1. trigonal Nb2Ta2C3N in P3m1: PET-OMat-S (machine-learned potential) (remark: doubtful: the cell and its end members may not have kept one structure) alloy formation enthalpy from the P-6m2 parent compounds TaNbN2 and TaNbC2 -17.39 meV/atom